DFT results

Q: What does r²SCAN give for hexagonal Mg2Zr3Sn3N (P6_3/mcm)?
A: The net moment is 0.00 μB per atom.

Q: What does r2SCAN+rVV10 give for monoclinic Ag2HgGeTe2S2 (C2)?
A: The density is 6.34 g/cm³, the energy above competing phases is 47 meV/atom and the cohesive energy is 2.96 eV/atom.